| Formula | Symmetry | System | Method | Result |
|---|---|---|---|---|
| alpha-quartz silica | - | pair made of the potassium interstitial and a tin-for-silicon substitution, charge +1, atom: K with 8 O at 2.43 to 2.97 Å and 4 Si at 2.96 to 3.10 Å, part of the defect | r²SCAN | Bader charge of K (ground state) 0.83 e |
| titanium disilicide (TiSi₂) | Cmcm | potassium-for-silicon substitution, most favorable crystallographically distinct site | r²SCAN | Bader charge of K 0.43 e; magnetic moment of K 0 μB; relaxation volume 17.8 Å³; shortest K-Ti distance 2.72 Å; shortest K-Si distance 2.78 Å |
| alpha-tin monoxide | - | pair made of a potassium-for-tin substitution and a fluorine-for-oxygen substitution, charge 0, atom: K with 1 F at 2.53 Å and 3 O at 2.59 to 2.64 Å, part of the defect | r²SCAN | Bader charge of K (ground state) 0.81 e |
| Al₃Ru₂ | I4/mmm | potassium diffusion by exchange with a vacancy, substitutional on the Ru site, paired with V_Ru | r²SCAN | Bader charge of K (at the transition state) 0.46 e; magnetic moment of K (at the transition state) 0 μB; relaxation volume (at the transition state) 20.6 Å³; shortest K-Al distance (at the transition state) 2.63 Å; shortest K-Ru distance (at the transition state) 2.76 Å |